Calculated properties

compound  symmetry  system  method  remark  enthalpy of formation [eV per atom]
PtCo$_{4}$Ni$_{3}$  P3m1  -  r2SCAN  -  0.0
Sc3As2Se  P-3m1  -  SevenNet-l3i5 (machine-learned potential)  -  -1.5
NbMoAgAl$_{5}$  Pmm2  -  AM05  doubtful: it includes the strain energy of another functional's geometry  -0.3
UNi$_{2}$Si$_{2}$  P4/nmm  -  AM05  not the ground state; doubtful: it includes the strain energy of another functional's geometry  -0.6
Ag5Sn3  C2/m  -  HSE06  -  0.1
Ni2AuTe6  P-31m  -  PET-OMat-S (machine-learned potential)  -  -0.2
Ta$_{2}$IrAl$_{3}$  P6$_{3}$/mmc  -  HSE06  doubtful: it includes the strain energy of another functional's geometry  -0.7
Sn$_{7}$Pb$_{2}$Si$_{5}$  R3m  -  PBEsol  -  0.2
Sc4GeSe3  P2/c  -  OFR2  doubtful: it includes the strain energy of another functional's geometry  -1.6
PbZn5Se2Te4  P3m1  -  r2SCAN  -  -0.6
PbFeC$_{2}$O$_{6}$  R-3m  -  r2SCAN  -  -1.4
Au$_{3}$AgBi$_{2}$In$_{2}$  Cm  -  MS0  doubtful: it includes the strain energy of another functional's geometry  0.0
Ag$_{2}$InGaSe$_{4}$  I-4  -  optB88-vdW  doubtful: it includes the strain energy of another functional's geometry  -0.3
In$_{4}$CuO$_{7}$  C2/m  -  PBEsol  -  -1.3
CuCo$_{7}$  P-6m2  -  SevenNet-l3i5 (machine-learned potential)  -  0.1
Ti$_{3}$SiC  Pm-3m  -  HSE06  doubtful: it includes the strain energy of another functional's geometry  -0.6
BaCuZnGe$_{2}$  I-4m2  -  BEEF-vdW  -  -0.4
ZrTiN$_{2}$H$_{2}$  P4mm  -  HSE06  doubtful: it includes the strain energy of another functional's geometry  -0.9
WPt$_{2}$S$_{4}$Te$_{2}$  C2/m  -  PBEsol  -  -0.2
Cd$_{2}$GeSe$_{4}$  I-4  -  MACE-MPA-0 (machine-learned potential)  -  -0.5
Cd$_{8}$Se$_{3}$Te$_{5}$  P3m1  -  optB88-vdW  doubtful: it includes the strain energy of another functional's geometry  -0.5
Ba$_{2}$Au$_{3}$Al$_{4}$As  P-4m2  -  vdW-DF-cx  -  -0.6
HfVSn$_{2}$S$_{8}$  P3m1  spin-polarized, FM  OFR2  doubtful: it includes the strain energy of another functional's geometry  -0.9
WTa$_{3}$Se$_{8}$  P-6m2  -  r2SCAN+D3(BJ)  -  -0.8
RbLi2InF6  R-3  -  HSE06  -  -2.9
HfZrAg  I4mm  -  r2SCAN  -  -0.1
Cu$_{9}$In$_{2}$Ge  I4/mmm  67% unlike-species pairs, I4/mmm ordering  r2SCAN  -  0.0
SrCuO$_{2}$  Cmmm  -  HSE06  -  -1.6
Ti$_{2}$TaAl  P4/mmm  -  mBEEF  -  -0.2
Sr$_{2}$CuPBi  P2$_{1}$/m  -  r2SCAN  -  -0.8
CaAuSb  P6$_{3}$mc  -  r2SCAN-L  -  -0.8
C$_{3}$H$_{20}$N$_{4}$Te$_{10}$  Fmm2  -  r2SCAN+rVV10  -  0.1